formula; space group; case; method; remark; result
ordered NbSe₁.₇₅Te₀.₂₅; P3m1; neutral Te-on-Se antisite defect (Te(Se)) (site 2 of 7), 36-atom supercell; GFN1-xTB (tight binding); -; electronic density of states near the Fermi level (within about 0.4 eV) 1.082 states/eV per atom
t-lanthanum niobate(001) slab; -; thickness t = 14.7 Å; r2SCAN meta-GGA; -; electron affinity (EA) 2.9 eV
α-quartz silica; P3₁21; neutral O vacancy (V(O)), 27-atom supercell; DFT (PBEsol); -; "mean outward relaxation of the nearest neighbours around the defect -0.318 Å; maximum host-atom displacement 0.667 Å"
BaReO3; Pm-3m; Bi substituting for Re, 25% Bi; DFT (PBE); doubtful; electronic density of states near the Fermi level (within about 0.4 eV) 0.484 states/eV per atom
Sn4S5Se3; P3m1; sheet, 1 layer; PBE+D3(BJ); -; E_f -0.4 eV atom⁻¹
Cd2Zn4S3Te2Se; Cm; -; PW91; doubtful: it includes the strain energy of another functional's geometry; mixing energy relative to Cd₂Zn₄S₃Te₃ and Cd₂Zn₄S₃Se₃ in the Cm structure 23.08 meV/atom
Ga2InAl2N5; Cm; -; SevenNet-0 (machine-learned potential); -; V/N 10 Å^3/atom
NbS₄Sn; P2/m; -; RPBE; doubtful: it includes the strain energy of another functional's geometry; E_f -0.5 eV atom⁻¹
Ge₂N₈SiSn₃; Pm; -; r2SCAN meta-GGA; -; "computed largest energy gap near the Fermi level 1.488 eV; computed occupied-unoccupied gap 1.488 eV"
Co₄HfSi₄Zr(010) slab; C2/m; thickness t = 3.7 Å; RPBE; -; electronic density of states near the Fermi level (within about 0.2 eV) 0.919 states/eV per atom
Sn2SeTe; R-3m; (11-20) surface, 6.6 Å film; DFT (PBE); -; WF 4.3 eV
PbS₂Zn; Cm; -; GLLB-SC; -; computed lowest direct bandgap 2.611 eV
ordered CdSe₀.₅Te₀.₅(100) slab; Pmn2₁; thickness t = 8.9 Å; r2SCAN meta-GGA; -; electron affinity (EA) 3.9 eV
AlN₂W(11-20) slab; P3m1; thickness t = 4.5 Å; DFT (PBE); -; WF 3.4 eV
hexagonal palladium silicide; -; -; rev-vdW-DF2; -; electronic density of states near the Fermi level (within about 0.4 eV) 0.213 states/eV per atom
Al₃As₄Ga₃Sb₂; Cm; -; r2SCAN meta-GGA; -; shortest nearest-neighbor distance 2.460 Å
E-phase NiSiTi(100) slab; -; thickness t = 9.2 Å; DFT (PBEsol); doubtful: it includes the strain energy of another functional's geometry; E_surf 3.1 J m-2
FeNi₃(100) slab; Pmmn; thickness t = 6.1 Å; DFT (PBE); -; WF 5.0 eV
AgCu2Al3; C2; (100) surface, 9.1 Å film; DFT (PBEsol); -; "average distance from each atom to its closest neighbor 2.600 Å; geometric slab thickness excluding atomic radii 7.250 Å; shortest nearest-neighbor distance 2.565 Å"
BaO₆SrZr₂; I4mm; -; rigid-ion Morse (force field); doubtful; "modulus of rigidity (Hill average) 102.7 GPa; Hill-averaged Young's modulus 259.0 GPa; frequency of the highest optical mode at Γ in the computed cell 954.3 cm-1; ν_VRH 0.261; aggregate compressional wave velocity V_P 7.446 km s⁻¹; isotropic aggregate V_S 4.233 km s⁻¹"
hexagonal gadolinium oxide(0001) slab; P-3m1; thickness t = 5.8 Å; HSE06+D3(BJ); -; highest spin moment of any atom 6.849 Bohr magnetons
CaO₄Pd₃; Pm-3n; neutral Ca vacancy (V(Ca)), 32-atom supercell; DFT (PBEsol); -; electronic density of states near the Fermi level (within about 0.4 eV) 0.294 states/eV per atom
MoS₆W₂; Cm; 2D slab, 3-layer slab; HSE06@PBE; doubtful; ionization energy 5.5 eV
MgZnAl4O8; I-4m2; Cd substituting for Al, 1 in 8; DFT (PBEsol); doubtful; "net spin magnetisation per cell 0.495 Bohr magnetons; highest spin moment of any atom 0.087 Bohr magnetons"